r²SCAN gives TiMn2Co6As6 (R-3) a formation energy of -0.24 eV per atom.

WC gives HfTiS4 (Imma) (remark: doubtful: it includes the strain energy of another functional's geometry) a formation energy of -1.46 eV per atom.

mBEEF predicts that Ag2HgGeS3Te (Cm, #8) (remark: doubtful: it includes the strain energy of another functional's geometry) has a formation energy of -0.23 eV per atom.

HSE06 gives LaY3Lu2N6 (C2, #5) (remark: doubtful: it includes the strain energy of another functional's geometry) a formation energy of -1.78 eV per atom.

r2SCAN+SOC gives VMo2 (Cmcm, #63) a formation energy of -0.12 eV per atom.

r²SCAN predicts that AgZnGaTe3 (Cm, #8) has a formation energy of -0.40 eV per atom.

PET-MAD-S 1.6 (machine-learned potential) predicts that Mg2PdAu3Zn10 (Cm) has a formation energy of -0.26 eV per atom.

LDA gives K2CaBr4 (C2/m, #12) a formation energy of -2.15 eV per atom.

SevenNet-l3i5 (machine-learned potential) gives AuCu3-type YbTl3 a formation energy of -0.28 eV per atom. Experimentally, YbTl3 (Pm-3m) has a formation enthalpy of -26.21 kcal/mol, or -0.2841 eV/atom (AuCu3 type, 298 K, DTA).

PBEsol predicts that LiCaAs (P4/nmm) has a formation energy of -1.06 eV per atom.

PET-OMat-S (machine-learned potential) gives Cu3AuAg2Zn8 (Pm) a formation energy of -0.06 eV per atom.

SCAN+rVV10 gives Cr3Co5 (Cmmm) (remark: doubtful: it includes the strain energy of another functional's geometry) a formation energy of 0.22 eV per atom.

LDA gives Mg2ZnSSe2 (Cmc21, #36) (remark: doubtful: it includes the strain energy of another functional's geometry) a formation energy of -1.11 eV per atom.

r2SCAN+D3(BJ) gives Cu11Al (P-62m, #189) a formation energy of -0.06 eV per atom.

LDA predicts that WMn2Al (Fm-3m) (remark: doubtful: it includes the strain energy of another functional's geometry) has a formation energy of -0.23 eV per atom.

PBEsol gives MgZnSi2O6 (C2/c, #15) a formation energy of -2.59 eV per atom.